Calculated properties

reaction Ru(dmpd)* → Ru* + dmpd* on Ru(10-15) precovered with 13.3 O per nm², 1.35 nm² cell, dmpd: 2,4-dimethylpentadienyl by RPBE//rev-vdW-DF2 (remark: the layer rearranges into a higher form than its reference, and a lower one may exist; the surface itself rearranges; the search may have missed a lower arrangement of the layer; only an estimate, as no saddle converged) → Ea,rev (from separately adsorbed products) 1.25 eV
reaction Co(acac)3* → Co(acac)2* + acac* on Si-terminated CoSi2(111) precovered with 4.0 Si per nm², 1.49 nm² cell, acac: acetylacetonate by optB88-vdW//rev-vdW-DF2 (remark: the same calculation in rev-vdW-DF2 missed its lab check on clean surfaces' barriers; the surface itself rearranges; DFT didn't follow the whole path) → Ea,rev (from separately adsorbed products) 1.53 eV
reaction H2* → 2 H* on Ru/Si-terminated CsCl-type RuSi(110) precovered with 8.2 Cl per nm², periodic surface cell of 0.97 square nanometres by optB88-vdW//rev-vdW-DF2 (remark: the same calculation in rev-vdW-DF2 missed its lab check on clean surfaces' barriers; the surface itself rearranges; the layer rearranges into a lower form than its reference; the layer has a lower arrangement that the search missed; the search may have missed a lower arrangement of the layer) → Ea,rev (from separately adsorbed products) 0.32 eV
reaction Si3H8* → SiH3SiH2* + SiH3* on Ni/Si-terminated NiSi(111) precovered with 1.7 CH2CHCH2 per nm², periodic surface cell of 1.16 square nanometres by RPBE//rev-vdW-DF2 (remark: getting through the layer probably has a higher barrier; the saddle is mainly another motion than the bond's breaking) → Ea,rev (from separately adsorbed products) 1.98 eV, TS energy vs. gas-phase reactant 1.03 eV, coverage-induced shift of the transition-state energy from its clean-surface value, both relative to the gas phase -0.11 eV
formation of NiCl* and Cl* from NiCl2* on the Al/Ni-terminated NiAl(110) slab at an initial coverage of 22.4 Ni* per nm², periodic surface cell of 0.94 square nanometres by rev-vdW-DF2 (remark: this method missed its lab check on clean surfaces' barriers; the surface itself rearranges; the layer rearranges into a higher form than its reference, and a lower one may exist; an adsorbed state may be short-lived; the layer rearranges into a lower form than its reference; the saddle has no imaginary mode on a rigid slab; the program warned about an electronic state; the saddle is mainly another motion than the bond's breaking) → Ea,rev (from separately adsorbed products) 0.34 eV
reaction Al(CH3)3* → Al(CH3)2* + CH3* on Al-terminated θ-CuAl2(001) precovered with 3.8 (Cp) per nm², periodic surface cell of 1.83 square nanometres by r2SCAN+rVV10//rev-vdW-DF2 (remark: the same calculation in rev-vdW-DF2 missed its lab check on clean surfaces' barriers; the surface itself rearranges; an adsorbed state may be short-lived; the barrier may be far too high, as the path may not begin at the reactant's lowest pose; the layer rearranges into a higher form than its reference, and a lower one may exist; the search may have missed a lower arrangement of the layer) → Ea,rev (from separately adsorbed products) 0.40 eV
surface reaction O2(ad) → 2 O(ad) on Rh(111) with coadsorbed CO (9.9 nm⁻²), periodic surface cell of 1.01 square nanometres by RPBE//rev-vdW-DF2 → Ea,rev (from separately adsorbed products) 2.45 eV, coverage-induced shift of the transition-state energy from its clean-surface value, both relative to the gas phase 1.13 eV
reaction SiF* → F* + Si* on Si-terminated tetragonal WSi2(112) precovered with 4.8 Cl per nm², periodic surface cell of 1.24 square nanometres by rev-vdW-DF2 (remark: this method missed its lab check on clean surfaces' barriers; the surface itself rearranges; the layer rearranges into a higher form than its reference, and a lower one may exist) → Ea,rev (from separately adsorbed products) 1.30 eV
the reaction Si3H8* → SiH3SiH2* + SiH3* on Si-terminated Mo3Si(110) precovered with 3.0 CO per nm², 1.35 nm² cell by optB88-vdW//rev-vdW-DF2 (remark: the same calculation in rev-vdW-DF2 missed its lab check on clean surfaces' barriers; an adsorbate has partly split) → Ea,rev (from separately adsorbed products) 1.26 eV
the reaction SiH3Cl* → SiH3* + Cl* on Si-terminated TaSi2(10-12) precovered with 3.9 N(CH3)2 per nm², 1.53 nm² cell by RPBE//rev-vdW-DF2 (remark: the surface itself rearranges; the layer rearranges into a higher form than its reference, and a lower one may exist) → Ea,rev (from separately adsorbed products) 1.72 eV
reaction Si3H8* + Cl* → SiH3SiH2SiH2* + HCl* on Si-terminated PtSi(011) (axes b < a < c) precovered with 6.3 Cl per nm², periodic surface cell of 1.58 square nanometres by optB88-vdW//rev-vdW-DF2 (remark: the same calculation in rev-vdW-DF2 missed its lab check on clean surfaces' barriers) → Ea,rev (from separately adsorbed products) 1.28 eV, coverage-induced shift of the transition-state energy from its clean-surface value, both relative to the gas phase 1.71 eV
elementary step SiH2I2* → SiH2I* + I* on CoSi(100) (Co/Si termination, Cl precoverage 8.5 nm⁻²), periodic surface cell of 1.17 square nanometres by r2SCAN+rVV10//rev-vdW-DF2 (remark: the same calculation in rev-vdW-DF2 missed its lab check on clean surfaces' barriers; the surface itself rearranges; the layer rearranges into a higher form than its reference, and a lower one may exist; the saddle has no imaginary mode on a rigid slab; the barrier may be too low, as DFT didn't follow the whole path; the slab's lower magnetic state isn't used) → Ea,rev (from separately adsorbed products) 1.34 eV